Simulation summary

C13H12F3IN2 (#2) by r2SCAN+rVV10 → theoretical least direct gap with spin-orbit coupling 3.64 eV
SbSe2 (#12) by r2SCAN+rVV10 → theoretical least direct gap with spin-orbit coupling 0.90 eV
KSnBr2F (P21/m) by r2SCAN+rVV10 → theoretical least direct gap with spin-orbit coupling 3.31 eV
SnNb2O6 (R3) by r²SCAN → theoretical least direct gap with spin-orbit coupling 2.52 eV
HgAl2Br8 (#12) by r2SCAN+rVV10 → theoretical least direct gap with spin-orbit coupling 2.40 eV
CaPbCdCl6 (#163) by r2SCAN+rVV10 → theoretical least direct gap with spin-orbit coupling 3.55 eV
Ca3La2UP6 (#12) by r2SCAN+rVV10 → theoretical least direct gap with spin-orbit coupling 0.65 eV
CsRaP (#62) by r2SCAN+rVV10 → theoretical least direct gap with spin-orbit coupling 1.32 eV
Li7PaSe6 (#146) by r²SCAN → theoretical least direct gap with spin-orbit coupling 1.76 eV
CsRb2AlBi2 (#72) by r2SCAN+rVV10 → theoretical least direct gap with spin-orbit coupling 0.20 eV
RbCu2TaSe4 (#40) by r2SCAN+rVV10 → theoretical least direct gap with spin-orbit coupling 1.92 eV
CdIn2I2Br2 (C2/m) by r2SCAN+rVV10 → theoretical least direct gap with spin-orbit coupling 1.99 eV
Li6Sn4O11 (P-1) by r²SCAN → theoretical least direct gap with spin-orbit coupling 3.36 eV
Tl2AgBrCl2 (#63) by r2SCAN+rVV10 → theoretical least direct gap with spin-orbit coupling 2.45 eV
PtGeS3 (#12) by r2SCAN+rVV10 → theoretical least direct gap with spin-orbit coupling 1.28 eV
Ca6Bi3As (P21/c) by r2SCAN+rVV10 → theoretical least direct gap with spin-orbit coupling 0.72 eV
Tl2Sr3I8 (#12) by r2SCAN+rVV10 → theoretical least direct gap with spin-orbit coupling 3.45 eV
Ba2AlSbTe5 (#62) by r2SCAN+rVV10 → theoretical least direct gap with spin-orbit coupling 1.60 eV
KLiHg2Cl6 (#148) by r2SCAN+rVV10 → theoretical least direct gap with spin-orbit coupling 3.00 eV
SrCaPb (Pnma) by r²SCAN → theoretical least direct gap with spin-orbit coupling 0.41 eV
AgTa3O8 (#72) by r²SCAN → theoretical least direct gap with spin-orbit coupling 2.44 eV
Cs2Pb2ICl5 (#38) by r2SCAN+rVV10 → theoretical least direct gap with spin-orbit coupling 1.27 eV
Rb2PtC2 (#164) by r²SCAN → theoretical least direct gap with spin-orbit coupling 0.92 eV
Li2CaHfCl8 (P-1) by r2SCAN+rVV10 → theoretical least direct gap with spin-orbit coupling 4.09 eV